Crystal  Symmetry  Case  Method  Remark  Result
amorphous Si$_{3}$N$_{4}$ film surface with NH$_{2}$ and NH site densities of 4.3 and 4.3 nm⁻², respectively  -  reaction N-H* + APTES → N-Si(OEt)2(C3H8N)* + EtOH (APTES = (3-aminopropyl)triethoxysilane), 1.16 nm² supercell, gas pressure 10 Pa  transition-state theory on HSE06-D3(BJ)//r2SCAN+rVV10  r2SCAN+rVV10 missed its lab check on sticking probabilities; a higher saddle may lie on the way; crowded by its periodic images; its edge-sharing tetrahedra may be unusually reactive; one patch of a glass that a learned potential made; the slab has a lower form; with estimated vibrations  log10 of the first-order rate constant for reaction of the adsorbed species, in s⁻¹, at 250 °C -1.0
GaIY  #164  r2SCAN-optimized geometry  r2SCAN with spin–orbit coupling + Boltzmann transport with a constant mean free path  not checked against measurements; without dispersion, so weakly bound layers or chains may lie too far apart  three-axis average of the transverse orbital MR at a field-mean free path product of 100 T nm 1.3 %; three-axis average of the transverse orbital MR at a field-mean free path product of 1000 T nm 60 %; orbital LMR at B × MFP = 100 T nm (mean of three axes) 0.12 %; orbital LMR at B × MFP = 1000 T nm (mean of three axes) 2.3 %
Y-doped wurtzite AlN with Y on 33.3% of cation sites  -  (0001) film, in-plane biaxial strain -3%, a single quasi-random Al$_{32}$Y$_{16}$N$_{48}$ configuration  DFT-LDA  not checked against measurements  cell parameter a 3.225 angstrom; c-axis length 5.284 angstrom
GaP  -  H interstitial, charge 0, spin 1/2, about C3v symmetry, nucleus: Ga with 4 P at 2.36 Å, 3.87 Å from the atom with the most spin, mean of 3 alike  HSE06 hybrid DFT  this charge is never the stable one  net spin within the atom's Voronoi cell 0.015 electrons; s-orbital spin population in the atom's PAW sphere 0.004 electrons; PAW-sphere p spin population of the atom 0.007 electrons; d contribution to the site's PAW-sphere spin magnetisation 0.003 electrons